First-principles data

Task: estimate the r2SCAN on HSE06 geometries result for Ga on Si's site next to Ge on Si's site in α-quartz SiO2 (space group P3221) (charge 0, spin 1/2, about C1 symmetry, nucleus: Si with 4 O at 1.59 to 1.62 Å, 3.52 Å from the atom with the most spin) (remark: HSE06, which gave the structure, may spread the hole too far).
Answer: atomic spin population (Voronoi partitioning) -0.001 electrons

Task: estimate the RPBE//rev-vdW-DF2 result for CH2CHCHCCH2* → CH2CCHCCH2* + H* on η2-CuAl(001) (Al/Cu-terminated, axis convention b < c < a) (remark: not checked against measurements).
Answer: ΔE of reaction with adsorbates at infinite separation 0.71 eV

Task: estimate the HSE result for substitutional Br on the Sb site in Al4Sb3As (space group No. 215) (ordered phase of the alloy).
Answer: nearest-neighbour distance dNN of Br (neighbour: Al), charge +2 2.82 Å, Δr(Br) from the lattice site, q = +2 0.01 Å, nearest-neighbour distance dNN of Br (neighbour: Al), charge 0 2.49 Å and Δr(Br) from the lattice site, q = 0 0.98 Å

Q: What does HSE give for the complex formed by substitutional C on the O site and substitutional La on the Zr site in HfZrO4 (space group No. 7) (polar orthorhombic phase, Hf and Zr in alternate (001) planes, charge 0, spin 1/2, on the O site with 1 Hf and 2 Zr at a mean 2.11 Å, about C1 symmetry, nucleus: O with 2 Hf at 2.05 to 2.15 Å and 1 Zr at 2.14 Å, 2.86 Å from the atom with the most spin)?
A: The p-projected spin magnetization within the atom's PAW sphere is 0.014 electrons.

Task: estimate the DFT-LDA result for planar-constrained hexagonal h-AlN with 8.33% of the cations replaced by Mg and 8.33% by Si (epitaxially strained to the (0001) plane of the wurtzite phase at -3% biaxial strain, single Al40Mg4Si4N48 SQS) (remark: not checked against measurements).
Answer: energy relative to the wurtzite film 644.5 meV per formula unit

Task: estimate the r²SCAN result for substitutional Ge on the Si site in sinoite (Si2N2O) (charge -2, atom: O with 1 Si at 1.60 Å and 1 Ge at 1.83 Å, 1.8 Å from the defect) (remark: metastable, as the same atoms form a lower defect).
Answer: net Bader charge on O in the ground state -1.50 e and shift in the QTAIM atomic charge of O from its value in the defect-free crystal 0.15 e

Task: estimate the r2SCAN on r2SCAN+rVV10 geometries result for a surface Pt atom (bonded to 9 Pt, and to F of the adsorbate; 0.1 Å above the adsorbate-free surface's top heavy atom; one of 2 alike) beside reacted XeF2 (split into Xe (on Pt) and 2 × F (on Pt)) on bare Pt(111) (coverage 0.94 per nm²) (remark: other products may be lower).
Answer: Pt Bader charge (ground state) 0.30 e and final-state partial charge on Pt from Bader analysis, including the charge of the core hole 0.28 e

Q: What does harmonic transition-state theory on rev-vdW-DF2 give for the reaction (CH3)3CNH2* → CH3C(CH2)(CH3)NH2* + H* on Mo(110) precovered with 5.3 I per nm² (1.12 nm² cell) (remark: this method missed its lab check on clean surfaces' barriers; may be too fast, as any rise to the separated fragments isn't counted)?
A: The log10 of the forward rate constant in s⁻¹ at 200 °C is 4.1, the log10 of the forward rate constant in s⁻¹ at 300 °C is 5.5 and the log10 of the forward rate constant in s⁻¹ at 400 °C is 6.6.

Q: What does rev-vdW-DF2 give for H2 adsorbed on Ir(111) precovered with 7.8 CO per nm² (1.03 nm² cell)?
A: The intra-adsorbate H–H bond length is 0.75 Å.

Q: What does HISS give for the complex formed by substitutional Ca on the Ga site and a Ga vacancy in beta-Ga2O3 (first Ga site 4-coordinate by O, mean 1.84 Å, second Ga site 6-coordinate by O, mean 2.00 Å, spin-only moments 2 μB (charge 0) and 1 μB (charge -1)) (remark: the same atoms are lower as another defect)?
A: The generalized coordinate change ΔQ, charge states 0/-1 is 2.75 amu^½ Å and the peak atomic displacement for the 0/-1 charge-state pair is 0.17 Å.

Task: estimate the GGA-PBEsol result for atomic boron adsorbed on the (0001) surface of Ru (space group No. 194) (unreconstructed, with the A step (close-packed, with a square microfacet), on the vicinal (01-19) surface with terraces 10.5 Å wide on average, between A and B steps in turn, one B per 8.1 Å of step, with B at the step, in an hcp hollow, bonded to 1 Ru of the terrace and 2 Ru of the step's edge) (remark: not checked against measurements; on a coarse k-mesh; may be a saddle).
Answer: energy above the most favorable binding site at the step 0.95 eV

Task: estimate the HSE06 on r2SCAN geometries result for a Ga atom (with a share of the trapped electrons; neighbours O at 1.85, 1.87 and 1.96 Å; nearest metal In at 2.70 Å; 1.87 Å from the defect) at an O vacancy holding one H (charge -1; as H on metal; the missing O was bonded to 3 In and 1 Ga; nearest metals In at 1.8 Å, Ga at 1.9 Å, In at 2.4 Å, In at 2.8 Å and In at 3.4 Å) in amorphous phase of In-Ga-Zn-O with 10:1:1 cation stoichiometry (remark: such values missed their lab check; a learned potential made the glass; it may ionize in a larger cell; metals trap two of the electrons, and in HSE06 such forms are almost never as stable as charge +1; the sign means little, as η is near 1).
Answer: C_Q (e²qQ/h) of ⁷¹Ga 17.3 MHz and electric field gradient asymmetry parameter 0.84

Task: estimate the r²SCAN result for a Ga atom (neighbours O at 1.86, 1.88 and 1.89 Å; H at 1.62 Å; nearest metal Zn at 2.93 Å; 1.62 Å from the defect) at an O vacancy holding two H (charge 0; as two H on metals; the missing O was bonded to 1 Ga and 3 Zn; nearest metals Ga at 1.8 Å, Zn at 2.1 Å, Zn at 2.2 Å, Zn at 3.1 Å and Zn at 3.2 Å) in amorphous Ga-Zn oxide (Ga:Zn = 1:2) (remark: such values missed their lab check; a learned potential made the glass; includes a lasting rearrangement of the glass).
Answer: C_Q (e²qQ/h) of ⁷¹Ga 11.7 MHz and electric field gradient asymmetry parameter 0.47

Task: estimate the r2SCAN on HSE06 geometries result for F on O's site next to interstitial F in monoclinic ZrO2 (space group P21/c) (charge +1, spin 1/2, on the O site with 3 Zr at a mean 2.09 Å, about C1 symmetry, nucleus: Zr with 7 O at 2.06 to 2.27 Å, 2.16 Å from the atom with the most spin) (remark: the isotropic part lacks core polarization; in a test radical the isotropic part was over 25% off the all-electron value).
Answer: Zr-91 spin-dipolar hyperfine constant A_dip (A∥ = A_iso + 2A_dip) -0.55 MHz

Q: What does rev-vdW-DF2//r2SCAN+rVV10 give for the reaction CH3* + H* → CH4(g) (recombinative desorption) at two top atoms that face each other across a trough (Si-CH3 and Si-H) on otherwise H-covered Si(110) (1.25 nm² cell) (remark: not checked against measurements)?
A: The reaction energy to the separated products is 1.95 eV, the reaction energy, final state = products on the surface before desorption is 1.84 eV and the desorption energy of the gas-phase product is 0.10 eV.

Q: What does optB88-vdW//rev-vdW-DF2 give for the reaction SiH2Br* → SiHBr* + H* on Si-terminated HfSi(210) (axes b < c < a) (remark: not checked against measurements)?
A: The ΔE of reaction with adsorbates at infinite separation is 0.13 eV.